When hexagonal ThNiSn [P63mc] is calculated with r2SCAN, from the elastic constants, the vL (polycrystal) is 4.19 km/s, the polycrystalline transverse sound velocity is 2.31 km/s and the Debye temperature θD calculated from elastic constants is 267 K.

We ran Meep, on r2SCAN on tetragonal Ta2W3Si10 [I4/mmm] (gap: HSE06, wavelength: 365, period: 100, width: 26, height: 150) and found that its ER of the wire-grid polarizer (WGP) at 365 nm is 54.6 dB and its wire-grid transmission for the passed polarisation at 365 nm is 68 %.

We ran DFT-r2SCAN on orthorhombic TiSn7O16 [Cmmm] and found that its volume per atom is 11.9 Å³ per atom.

When the (010) face of orthorhombic LaSiN2H [Pca21] is calculated with DFT-PBEsol, the surface energy per unit area is 1.32 J m-2.

When tetragonal LiAlS2 (lithium aluminum disulfide) [I-42d] (temperature: 300) is calculated with Boltzmann equation in PET-MAD, on a structure that the potential relaxed and DFT didn't, the average κL at room temperature (MLIP, BTE) is 19.74 W/m-K, the lattice thermal conductivity along the most conductive direction at room temperature from the Boltzmann transport equation with a machine-learned potential is 23.27 W/m-K, the smallest principal value of the MLIP-based BTE lattice thermal conductivity tensor at room temperature is 17.97 W/m-K, the lattice thermal conductivity anisotropy ratio κ_max/κ_min at room temperature (BTE, machine-learned potential) is 1.29, the direction-averaged LTC in the isotopically pure limit at room temperature (MLP-based phonon BTE) is 20.05 W/m-K and the average phonon linewidth-to-frequency ratio at room temperature from the Boltzmann transport equation with a machine-learned interatomic potential is 0.78 %.

We ran r2SCAN+rVV10 on the (110) surface of PbF2 [Fm-3m] and found that its surface energy per unit area is 0.42 J m-2.

When monoclinic KVCl6 [C2/c] is calculated with DFT-r2SCAN, the high-frequency relative permittivity is 5.88.

When NaGaAlSnAs3 [R3m] is calculated with DFT-r2SCAN, the density is 4.40 g cm⁻³, the energy relative to competing phases is 23 meV/atom and the E_coh is 3.23 eV atom⁻¹.

When rhombohedral YTh3C2As2 [R-3m] is calculated with linear response in r2SCAN, the e-ph coupling parameter λ from the r²SCAN meta-GGA is 0.44.

We ran DFT-r2SCAN on the (331) face of cubic NbNi [Fd-3m] (no spin) and found that its surface energy per unit area is 2.60 J m-2.

When rhombohedral WMoO6 [R3] is calculated with r2SCAN+U, the modulus of rigidity (G) is 28 GPa and the tensile modulus is 67 GPa.

We ran optB86b-vdW on LaZnSb2 [P21/c] and found that its density is 6.99 g cm⁻³, its energy relative to competing phases is 12 meV/atom and its electronic DOS g(EF) is 0.27 per eV per atom.

We ran r2SCAN+rVV10 on cubic CaHfF6 [Fm-3m] and found that its density is 3.62 g cm⁻³ and its E_coh is 5.92 eV atom⁻¹.

We ran a thermal average over PBEsol's bands (fitted to HSE06's, with spin-orbit coupling) on 3C-SiC [F-43m] (remark: not converged) and found that its conductivity effective mass of holes from the HSE06 band structure is 0.737 mₑ.

We ran r2SCANh on orthorhombic Ti9SiO20 [Cmmm] and found that its computed bandgap is 2.99 eV.

We ran DFT-r2SCAN on monoclinic Ti2Nb3Co4CuGe5 [C2] and found that its volume per atom is 15.2 Å³ per atom.